Compound; Space group; Case; Method; Remark; Result
gaseous BCl2(NHMe2); -; name: dichloro(dimethylamine)boron; ωB97M-V//ωB97X-D3(BJ); not checked against measurements; adiabatic electron affinity (the anion is in loosely held pieces) 0.38 eV
the gas-phase ion-pair formation e⁻ + RhCp(PMe3) → RhCp⁻ + PMe3⁺ + e⁻; -; -; ωB97M-V//ωB97X-D3(BJ); "not checked against measurements; a ground state's spin is unsure"; thermochemical threshold energy at 0 K 9.11 eV
the gas-phase dissociative ionization e⁻ + ReF2 → ReF + F⁺ + 2 e⁻; -; -; CCSD(T)//ωB97X-D3(BJ); "not checked against measurements; a ground state's spin is unsure"; thermochemical threshold energy at 0 K 22.66 eV
gas-phase electron-impact dissociative ionization ClO + e⁻ → O⁺ + Cl + 2e⁻; -; -; ωB97M-V//ωB97X-D3(BJ); "not checked against measurements; unsure, as CCSD(T) disagrees"; thermochemical threshold energy at 0 K 16.57 eV
deprotonation of [NbO(C2O4)(OH)(H2O)2] to [NbO(C2O4)(OH)2(H2O)]⁻ and H⁺ in aqueous solution; -; ligand, in any protonation state: oxalate; DLPNO-CCSD(T)/CBS//B3LYP-D4 plus ωB97M-V/SMD solvation with no outer waters and a literature proton hydration energy; "the same calculation in ωB97M-V/SMD missed its lab check; the method's mean absolute error on like measurements is 4.4 log units"; pKa at 25 °C -1.3
the aqueous equilibrium [Pb(C2H3N3)(H2O)5]²⁺ ⇌ [Pb(C2H2N3)(H2O)3]⁺ + 2 H2O + H⁺; -; ligand, in any protonation state: 1,2,4-triazole; r2SCAN-D4/SMD//B3LYP-D4 with no outer waters and a literature proton hydration energy; "the same calculation in ωB97M-V/SMD missed its lab check; the method's mean absolute error on like measurements is 4.0 log units"; pKa at 25 °C 4.1
zinc-blende SiGe; F-43m; Ga on Si's site next to Sb on Si's site, an ordered alloy, charge 0, atom: Sb with 4 Ge at 2.61 to 2.62 Å, part of the defect; r2SCAN ΔSCF; "such values missed their lab check, which had only other elements; one k-point can split like atoms by about 0.3 eV"; "core-level Sb 3d binding-energy shift (relative to Sb on Si's site at charge +1) -0.30 eV; initial-state part of the Sb 3d shift (relative to Sb on Si's site at charge +1) -0.30 eV; final-state (screening) part of the Sb 3d shift (relative to Sb on Si's site at charge +1) 0.00 eV"
bulk crystalline ZnF2; P42/mnm; etch reaction ZnF2(s) + 2 Hacac(g) → Zn(acac)2(g) + 2 HF(g); rev-vdW-DF2//r2SCAN+rVV10; only r2SCAN+rVV10 has a lab check's verdict; overall reaction energy per atom removed 1.38 eV
a-InGaZnO (In:Ga:Zn = 3:1:1); -; "Zn atom (bonded to 4 O; to 5 O without the defect; 2.08 Å from the defect) at an O vacancy (charge 0; the missing O was bonded to 2 In and 1 Zn; nearest metals In at 2.0 Å, Zn at 2.1 Å, In at 2.6 Å, In at 2.7 Å and Ga at 3.4 Å)"; r2SCAN meta-GGA; "such values missed their lab check; a learned potential made the glass; it may ionize in a larger cell"; "quadrupole coupling C_Q of ⁶⁷Zn -14.2 MHz; field-gradient asymmetry η 0.51"
pristine W(110); -; reaction EtI → C2H5* + I* (EtI = iodoethane), 1.13 nm² cell, gas at 10 Pa; transition-state theory on optB88-vdW//r2SCAN+rVV10; "r2SCAN+rVV10 missed its lab check on sticking probabilities; with estimated vibrations"; "Arrhenius activation energy of the reaction from the adsorbed state (250 °C) 0.16 eV; log10 of the rate constant of the reaction from the adsorbed state in s⁻¹ (250 °C) 12.1; log10 of the reverse rate constant in s⁻¹ (250 °C) -5.0; log10 of the reaction probability per collision (250 °C) 0.0"
solid Ca(hmds)2(tmeda); -; molecular crystal, space group C2/c, 2 formula units per primitive cell, hypothetical packing copied from the Sr analogue; rev-vdW-DF2; -; "density 1.092 g/cm³; lattice constant along the unique axis 17.287 Å"
N(Si)2 dangling-bond defect near the interfaces of Si3N4 with the polar faces of GaN; -; 2.4 Å into the amorphous Si3N4 from interface 2, the N face, (000-1), of GaN against Si3N4, total charge +1, reaction: N-H + H on an anion → bare N + H2; HSE06 hybrid DFT; "one path at one site in one model; not checked against measurements"; forward barrier 3.16 eV
MnCp2 adsorbed on bare Cu(111); -; coverage 1.14 per nm², intact; r2SCAN+rVV10; -; "deformation energy of the surface 0.01 eV; deformation energy of the adsorbate 0.00 eV; interaction energy of the deformed adsorbate and surface -0.82 eV; nonlocal dispersion term of the adsorption energy -0.52 eV"
Si; -; (Fe_i–Zn_Si) defect complex, charge 0, spin 2, about Cs symmetry, nucleus: Si with 4 Si at 2.34 to 2.36 Å, 4.81 Å from the atom with the most spin, mean of 2 alike; PBEsol on HSE06 geometries; the isotropic part lacks core polarization; "isotropic ²⁹Si hyperfine coupling a -6.01 MHz; axial ²⁹Si hyperfine coupling b (A∥ = a + 2b) -1.54 MHz"
gaseous AlCl2(OPh); -; name: dichloro(phenoxo)aluminium; B2GP-PLYP-D3(BJ)//ωB97X-D3(BJ); not checked against measurements; "vertical ionization energy 8.72 eV; adiabatic ionization energy 8.37 eV; adiabatic electron affinity 1.24 eV; anion vertical detachment energy 2.73 eV"
the gas-phase ion-pair formation e⁻ + SnH2(OMe2) → SnH2⁻ + Me2O⁺ + e⁻; -; -; PBE0-D3(BJ)//ωB97X-D3(BJ); not checked against measurements; thermochemical threshold energy at 0 K 8.98 eV